Q: What does PET-OMat-S (machine-learned potential) give for Fe3Co2 in Fmmm (+2.25% biaxial strain in the (001) plane, other dimensions held)?
A: The strain energy per atom is 12.84 meV atom⁻¹ and the mean in-plane normal stress in the tension-positive convention is 7.880 GPa.

Q: What does PET-OMat-S (machine-learned potential) give for Ge2 Hf1 Nb1 Si2 in C2, #5 (uniaxial strain ∥ [010]: -0.5%)?
A: The strain energy per atom is 0.256 meV atom⁻¹ and the longitudinal stress in uniaxial tension (+) or compression (−) is -1.014 GPa.

Q: What does PBE+D3(BJ) give for Nb1 S2 in P3̄m1, #164?
A: The volume per atom is 18.2 Å^3/atom.

Task: estimate the r²SCAN result for cubic perovskite KSnI₃.
Answer: formation energy per atom -1.06 eV per atom

Task: estimate the PBEsol result for Fe1 N1 O2 Sr1 in P4/mmm, #123.
Answer: volume per atom 11.0 Å^3/atom

Q: What does MACE-MPA-0+D3(BJ) (machine-learned potential) give for ScLuO3 in C2/m (remark: without LO-TO splitting)?
A: The maximum zone-center phonon frequency (no LO-TO splitting) is 641 cm-1.

Task: estimate the PBE result for Al2 La1 O6 Sc1 in P3m1, #156.
Answer: ρ_calc 4.801 g/cm3, mean NN distance 2.104 Å, cell parameter a 3.389 Å, lattice parameter c 11.61 Å and mean radius of the first coordination shell around the aluminum site 2.079 Å

Task: estimate the rev-vdW-DF2 result for Bi2 Pb2 Se5 in P3̄m1, #164.
Answer: direction-averaged hole mass m_h (harmonic mean) 0.188 m_0

Task: estimate the PBE result for a two-dimensional (2D) nanosheet of Mo1 S4 W1 (in-plane uniaxial ε = +1.5%, ⊥ shortest lattice translation).
Answer: transverse in-plane strain ε_trans -0.338 %

Task: estimate the rev-vdW-DF2 result for B2 N3 Sb1 in R3̄c, #167 (remark: doubtful).
Answer: lattice parameter c 18.04 Å

Q: What does HSE06@PBE give for a two-dimensional (2D) nanosheet of Mo1 Se1 Te1 (biaxially strained in plane by +2%) (remark: doubtful)?
A: The electron affinity (EA) is 3.96 eV.

Task: estimate the PBEsol result for S1 Se2 Y2 in P6̄m2, #187 (under biaxial strain of +1% in the (0001) plane).
Answer: strain perpendicular to the (0001) plane -0.169 %